Task: estimate the LC-ωPBE-D3(BJ)/SMD//B3LYP-D4 with no outer waters and a literature proton hydration energy result for the aqueous equilibrium [Sb(OH)3] + NO3⁻ + H2O + H⁺ ⇌ [Sb(NO3)(OH)2(H2O)2] (ligand, in any protonation state: nitrate) (remark: not checked against measurements, and ωB97M-V/SMD's mean absolute error on binding constants is 8.1 log units).
Answer: decadic logarithm of K_eq at 25 °C -5.6